DFT results

formula & space group & theory & result \\
\hline
AlGa$_{2}$BN$_{4}$ & P3m1 & GGA-PBEsol & compression modulus 214 GPa \\
ZrAg$_{3}$LiSe$_{4}$ & P$\bar{4}$3m & HSE & computed smallest direct gap 2.645 eV; m$_{h}$* (harmonic average over directions) 0.621 m_0 \\